Calculated properties

Crystal, Symmetry, Method, Direct absorption onset at α = 1 μm⁻¹ [eV], Theoretical energy difference ΔE (absorption onset minus band gap) [eV], Direct absorption onset at α = 10 μm⁻¹ [eV], Direct contribution to the absorption coefficient at 589 nm [per μm], "Ideal solar cell efficiency η (thickness L = 0.5 μm, direct absorption) [%]"
triclinic C₁₂H₉Br₂NO₂S, #2, r2SCAN+rVV10 shifted to the HSE06 gap, 4.25, 0.03, 4.67, 0.00, 0.0
C8H8FNO2, P21/c, r2SCAN+rVV10 shifted to the HSE06 gap, 5.11, 0.16, 5.16, 0.00, 0.0
orthorhombic Lu₂Mo₃O₁₂ (lutetium molybdate), #60, r2SCAN shifted to the HSE06 gap, 5.57, 0.09, 5.73, 0.00, 0.0
triclinic Rb₄PoO₄, #2, r2SCAN shifted to the HSE06 gap, 3.33, 0.03, 3.44, 0.00, 2.1